Calculations on an amorphous HfO2 surface with an initial OH density of 6.7 nm⁻², after uptake of 0.8 HCl nm⁻² (cell area 1.20 nm²) with r2SCAN+rVV10 (remark: a rebuilt layer, which a real surface needn't reach; from a provisional projection; one patch of a glass that a learned potential made) yield a baseline mean ICOHP per surviving Hf–O back bond, prior to modification, surface Hf that goes on to bond 1 added Cl of -4.87 eV and a final-state average ICOHP of the unbroken back bonds to O of surface Hf atoms having 1 added Cl neighbours of -4.28 eV.